First-principles data

[AFQMC on cohesion (with the RPA's size correction)] Ba1 F4 Mg1 in Cmc21: E_coh (AFQMC) = 5.17 eV/atom, fraction of the cohesive energy due to electron correlation = 23.7 %
[r2SCAN+rVV10] zincblende GaSb in F-43m: D_calc = 5.59 g cm⁻³, energy above the lowest-energy combination of other phases = -206 meV per atom, cohesive energy = 3.12 eV/atom; vs experiment: density = 5.61 g/cm³ (cubic), cohesive energy = 580 kJ/mol (zinc blende)
[the RPA on the spins' coupling (on r2SCAN+U's orbitals)] Cs1 Gd1 S4 in P4/nbm (remark: too small to rank the orders): RPA ferromagnetic stabilization energy = 0.0 meV per magnetic atom
[G0W0@r2SCAN] Hf3 N2 O3 in Cmcm: lowest direct r2SCAN+G0W0 bandgap = 5.17 eV, difference between the direct and fundamental band gaps (G0W0 from r2SCAN) = 0.18 eV
[DFT-r2SCAN] C15 ZrZn2 in Fd-3m: bulk modulus B = 113 GPa
[DFT-r2SCAN] Ag4 Al2 Y1 in I4/mmm: enthalpy of formation = -0.3 eV/atom
[DFT-r2SCAN] Ta2Si in I4/mcm: shear modulus μ = 123.9 GPa, tensile modulus = 315 GPa
[DFT-r2SCAN] BaCaPb in Pnma: magnetic moment per atom = 0.0 μB per atom